First-principles data

the gas-phase ion-pair formation e⁻ + BCl2(OH) → BCl2⁺ + OH⁻ + e⁻ by CCSD(T)//ωB97X-D3(BJ) (remark: not checked against measurements) -> thermochemical threshold E$_{th}$(0 K) 11.86 eV
the gas-phase dissociative electron attachment e⁻ + CH2CHO → CHCHO + H⁻, parent molecule: vinoxy radical by B2GP-PLYP-D3(BJ)//ωB97X-D3(BJ) (remark: not checked against measurements; a species has a lower, rearranged form) -> thermochemical threshold E$_{th}$(0 K) 4.14 eV
gas-phase dissociative electron attachment e⁻ + InF3(PMe3) → InF2(PMe3)⁻ + F by B2GP-PLYP-D3(BJ)//ωB97X-D3(BJ) (remark: not checked against measurements) -> thermochemical threshold E$_{th}$(0 K) 2.49 eV
dissociative electron capture by gaseous RuCl4 to give RuCl3 + Cl⁻ by B2GP-PLYP-D3(BJ)//ωB97X-D3(BJ) (remark: not checked against measurements; a ground state's spin is unsure) -> thermochemical threshold E$_{th}$(0 K) -0.89 eV
electron-impact fragmentation of TiOBr$_2$ gas into the cation TiOBr⁺ and the atomic anion Br⁻ by B2GP-PLYP-D3(BJ)//ωB97X-D3(BJ) (remark: not checked against measurements) -> thermochemical threshold E$_{th}$(0 K) 8.57 eV
gas-phase dissociative electron attachment e⁻ + Pd(allyl)(NH2) → Pd(NH2)⁻ + allyl by ωB97M-V//ωB97X-D3(BJ) (remark: not checked against measurements) -> thermochemical threshold E$_{th}$(0 K) 1.49 eV
gas-phase dissociative electron attachment e⁻ + EtPO3H2 → CH3CH2P(O)OH + OH⁻, parent molecule: ethylphosphonic acid by CCSD(T)//ωB97X-D3(BJ) (remark: not checked against measurements) -> thermochemical threshold E$_{th}$(0 K) 3.37 eV
IrOF⁺ + O + 2e⁻ channel in electron ionization of gaseous IrO$_2$F by B2GP-PLYP-D3(BJ)//ωB97X-D3(BJ) (remark: not checked against measurements; spin-contaminated) -> thermochemical threshold E$_{th}$(0 K) 15.36 eV
electron-impact fragmentation of GeF(OH)$_2$ gas into the cation Ge(OH)$_2$⁺ and the atomic anion F⁻ by ωB97M-V//ωB97X-D3(BJ) (remark: not checked against measurements) -> thermochemical threshold E$_{th}$(0 K) 9.42 eV
gas-phase dissociative ionization e⁻ + SnMe3I → SnMe2I + CH3⁺ + 2 e⁻ by r2SCAN-D4//ωB97X-D3(BJ) (remark: not checked against measurements) -> thermochemical threshold E$_{th}$(0 K) 12.74 eV
gas-phase dissociative ionization e⁻ + RhCp(CO)(PMe3) → RhCp(CO) + PMe3⁺ + 2 e⁻ by r2SCAN-D4//ωB97X-D3(BJ) (remark: not checked against measurements; a ground state's spin is unsure) -> thermochemical threshold E$_{th}$(0 K) 10.24 eV
gas-phase dissociative electron attachment e⁻ + SbH2(OEt) → SbH2⁻ + OEt by CCSD(T)//ωB97X-D3(BJ) (remark: not checked against measurements; a structure keeps a stray imaginary mode) -> thermochemical threshold E$_{th}$(0 K) 1.47 eV
electron-impact fragmentation of WOS gas into the cation WO⁺ and the atomic anion S⁻ by CCSD(T)//ωB97X-D3(BJ) (remark: not checked against measurements; some of this molecule's thresholds have a large triples correction; a ground state's spin is unsure) -> thermochemical threshold E$_{th}$(0 K) 10.63 eV
CHI⁺ + Br + 2e⁻ channel in electron ionization of gaseous CHBrI by CCSD(T)//ωB97X-D3(BJ) (remark: not checked against measurements) -> thermochemical threshold E$_{th}$(0 K) 11.51 eV
CF$_2$CFO⁺ + CF$_3$ + 2e⁻ channel in electron ionization of gas-phase C$_2$F$_5$COF, parent molecule: pentafluoropropionyl fluoride by r2SCAN-D4//ωB97X-D3(BJ) -> thermochemical threshold E$_{th}$(0 K) 12.88 eV
EI fragmentation IrCl2(NH2) + e⁻ → [NH2]⁺ + IrCl2 + 2e⁻ (gas phase) by ωB97M-V//ωB97X-D3(BJ) (remark: not checked against measurements) -> thermochemical threshold E$_{th}$(0 K) 13.64 eV
Se⁻ + F channel of DEA to gaseous SeF by CCSD(T)//ωB97X-D3(BJ) (remark: not checked against measurements) -> thermochemical threshold E$_{th}$(0 K) 1.41 eV
gas-phase dissociative electron attachment e⁻ + Hf(OEt)4 → Hf(OEt)3⁻ + OEt by B2GP-PLYP-D3(BJ)//ωB97X-D3(BJ) (remark: not checked against measurements; a structure keeps a stray imaginary mode) -> thermochemical threshold E$_{th}$(0 K) 4.81 eV
gas-phase electron-impact dissociative ionization CH$_2$FBr + e⁻ → F⁺ + CH$_2$Br + 2e⁻ by ωB97M-V//ωB97X-D3(BJ) -> thermochemical threshold E$_{th}$(0 K) 22.13 eV
gas-phase DEA reaction AlH(SH) + e⁻ → Al(SH)⁻ + H by B2GP-PLYP-D3(BJ)//ωB97X-D3(BJ) (remark: not checked against measurements) -> thermochemical threshold E$_{th}$(0 K) 1.49 eV
polar dissociation of an isolated AlCl(NH2)2 molecule to Al(NH2)2⁺ and Cl⁻ by electron impact by PBE0-D3(BJ)//ωB97X-D3(BJ) (remark: not checked against measurements) -> thermochemical threshold E$_{th}$(0 K) 8.31 eV
gas-phase dissociative ionization e⁻ + InMe2(NH3) → InMe2 + NH3⁺ + 2 e⁻ by ωB97M-V//ωB97X-D3(BJ) (remark: not checked against measurements) -> thermochemical threshold E$_{th}$(0 K) 10.62 eV
gas-phase dissociative ionization e⁻ + Si(allyl)Me3 → SiMe3⁺ + allyl + 2 e⁻ by B2GP-PLYP-D3(BJ)//ωB97X-D3(BJ) (remark: not checked against measurements) -> thermochemical threshold E$_{th}$(0 K) 9.40 eV
the gas-phase dissociative electron attachment e⁻ + SnOBr → SnO + Br⁻ by PBE0-D3(BJ)//ωB97X-D3(BJ) (remark: not checked against measurements) -> thermochemical threshold E$_{th}$(0 K) -1.66 eV
Rh(CO)⁺ + PF$_3$ + 2e⁻ channel in electron ionization of gas-phase Rh(CO)(PF$_3$) by CCSD(T)//ωB97X-D3(BJ) (remark: not checked against measurements; some of this molecule's thresholds have a large triples correction) -> thermochemical threshold E$_{th}$(0 K) 9.44 eV
the gas-phase dissociative electron attachment e⁻ + CH2FO → HCHO + F⁻, parent molecule: fluoromethoxy radical by ωB97M-V//ωB97X-D3(BJ) (remark: not checked against measurements) -> thermochemical threshold E$_{th}$(0 K) -1.43 eV
gas-phase dissociative ionization e⁻ + AlMe2 → AlMe⁺ + CH3 + 2 e⁻ by CCSD(T)//ωB97X-D3(BJ) (remark: not checked against measurements) -> thermochemical threshold E$_{th}$(0 K) 9.66 eV
gas-phase dissociative ionization e⁻ + GaCl2(Me-amd) → GaCl2 + Me-amd⁺ (rearranged) + 2 e⁻, Me-amd: N,N'-dimethylacetamidinato by PBE0-D3(BJ)//ωB97X-D3(BJ) (remark: not checked against measurements) -> thermochemical threshold E$_{th}$(0 K) 12.20 eV
the gas-phase dissociative electron attachment e⁻ + InMePh → InPh⁻ + CH3 by B2GP-PLYP-D3(BJ)//ωB97X-D3(BJ) (remark: not checked against measurements) -> thermochemical threshold E$_{th}$(0 K) 0.58 eV
the gas-phase dissociative electron attachment e⁻ + AgMe → Ag⁻ + CH3 by PBE0-D3(BJ)//ωB97X-D3(BJ) (remark: not checked against measurements) -> thermochemical threshold E$_{th}$(0 K) 0.61 eV
gas-phase dissociative ionization e⁻ + SiMe(OH)2 → Si(OH)2 + CH3⁺ + 2 e⁻ by CCSD(T)//ωB97X-D3(BJ) (remark: not checked against measurements) -> thermochemical threshold E$_{th}$(0 K) 11.48 eV
the gas-phase dissociative ionization e⁻ + CCl3O → COCl2 + Cl⁺ + 2 e⁻, parent molecule: trichloromethoxy radical by CCSD(T)//ωB97X-D3(BJ) (remark: not checked against measurements) -> thermochemical threshold E$_{th}$(0 K) 12.15 eV